At the DFT (r2SCAN) level, an O atom (bonded to 2 Ga and 1 Zn; 2.92 Å from the defect) at an O vacancy holding one H (charge +1; as H on metal; the missing O was bonded to 2 In and 1 Ga; nearest metals Ga at 1.8 Å, In at 2.3 Å, In at 2.4 Å, Ga at 3.3 Å and Zn at 3.4 Å) in amorphous InGaZnO4 of low density (4.75 g/cm³) (remark: such values missed their lab check; a learned potential made the glass) shows a ¹⁷O QCC (C_Q) of 5.69 MHz and a quadrupole asymmetry parameter η of 0.59.